## rhombohedral Al2Ga2As3Sb(11-20) surface [R3m], slab thickness = 4.1 Å
PBEsol results
mean distance to the nearest neighbour: 2.430 Å
distance between the film's outermost nuclei: 2.985 Å
shortest distance between two atoms: 2.401 Å